First-principles data

crystal & space group & case & method & remark & surface energy [J/m2] \\
\hline
O$_8$Sb$_3$Ta & Pc & (001) face & r²SCAN & may be polar & 1.22 \\
Ag16ScIn7B8S32 & I-4 & (110) surface & r²SCAN & - & 0.38 \\